First-principles data

| Formula | Space group | Case | Method | Remark | Result |
|---|---|---|---|---|---|
| Nb2N | P-31m, trigonal | vacancy-assisted yttrium migration, Nb-site substitutional–vacancy pair, vacancy also on the Nb site | r2SCAN | - | net Bader charge of the Y atom in the transition state 1.52 e; μ(Y) at the transition state 0 Bohr magnetons; relaxation volume at the saddle point 6.1 Å³; shortest Y-N interatomic distance at the saddle point 2.28 Å |
| reaction Rh(C2H4)2(acac)* → Rh(C2H4)(acac)* + C2H4* on Rh(111) precovered with 23.5 B per nm² | - | 1.57 nm² cell, acac: acetylacetonate | harmonic transition-state theory on RPBE//rev-vdW-DF2 | an adsorbed state may be short-lived; the layer has a lower arrangement that the search missed; the surface itself rearranges; the search may have missed a lower arrangement of the layer; may be too fast, as any rise to the separated fragments isn't counted; the reactant is unbound in this method, so this means little | decadic logarithm of the forward rate coefficient in s⁻¹ at 200 °C 12.5; decadic logarithm of the forward rate coefficient in s⁻¹ at 300 °C 12.6; decadic logarithm of the forward rate coefficient in s⁻¹ at 400 °C 12.7 |
| 3C-SiC | F-43m | Si on C's site, net spin 1 μB at charge +1 and 0 μB at charge 0 | HISS | such values missed their lab check | vertical emission energy for radiative capture of an electron by the defect in charge state +1 1.80 eV; vertical defect-to-conduction-band transition energy, initial charge 0 2.65 eV; vertical emission energy for radiative hole capture at charge state 0 0.10 eV; vertical photoionization energy for hole emission from charge state +1 0.95 eV |
| m-HfO2 | - | scandium substituting for hafnium next to niobium substituting for hafnium, ground-state configuration in each charge state | HSE06 | the supercell may bias an open shell's anisotropy; not checked against measurements | defect level E(0/-1) − Ev, hydrostatic strain with ΔV/V₀ = -1.5% 4.061 eV; defect level E(0/-1) − Ev, hydrostatic strain with ΔV/V₀ = +1.5% 3.957 eV; CTL (0/-1) referenced to the valence band edge, -2% in-plane biaxial strain on (001) 4.178 eV; CTL (0/-1) referenced to the valence band edge, +2% in-plane biaxial strain on (001) 3.884 eV; Fermi level above EV at which the stable charge state changes between 0 and -1, at -1% strain under uniaxial stress along [100] 4.050 eV; Fermi level above EV at which the stable charge state changes between 0 and -1, at +1% strain under uniaxial stress along [100] 3.947 eV |